Formula  Space group  Method  Width of the hyperbolic frequency range [eV]  Mean interband ε″ (800–2500 nm)
TaNi9Si2  P4/mmm  r2SCAN  0.00  48
orthorhombic TbPd₂Ga  Pnma  r2SCAN  0.00  32
tetragonal TiTaNiPt  P4mm  r2SCAN  0.00  42
tetragonal La₂Pd₄AlSn₃  P4̄m2  r2SCAN  0.00  27
CuMnS2  I-42d  r2SCAN  0.00  3.2
rhombohedral La₂PtAl₃  R3̄m  r2SCAN  0.00  47
tetragonal La₁₂YAl₃  P4/mmm  r2SCAN  0.00  54
Cu8As2P  Immm  r2SCAN  0.00  36
tetragonal YAuGa₅  P4/mmm  r2SCAN  0.00  47
trigonal Y₃Cu₂Au  P3̄m1  r2SCAN  0.00  30
Ta6NbW2  C2/m  r2SCAN  0.00  38
tetragonal La₂Rh₂Cd  P4/mbm  r2SCAN  0.00  41
trigonal YPd₃In₂  P3̄m1  r2SCAN  0.00  35
hexagonal Ba₃Pd₂Ga₄  P6̄m2  r2SCAN  0.00  24
rhombohedral Y₂InS  R3̄m  r2SCAN+rVV10  0.00  22
monoclinic La₆Ru₂Zn  C2/m  r2SCAN  0.00  45
orthorhombic Ba₃AgGa₂  Cmmm  r2SCAN  0.00  33
orthorhombic Ca₅Pt₂Au₂  Cmce  r2SCAN  0.00  32
orthorhombic Y₂PdPtGa₄  Amm2  r2SCAN  0.00  26
La2Pd3Zn4Ga  P-4m2  r2SCAN  0.00  49
tetragonal Pd₃Au  I4/mmm  r2SCAN  0.00  55
La3Mg7Ag2  R-3m  r2SCAN  0.00  47
rhombohedral CuAu₄Zn₂Ge  R3̄m  r2SCAN  0.00  42
BaIn6Bi4  P-6m2  r2SCAN+rVV10  0.00  51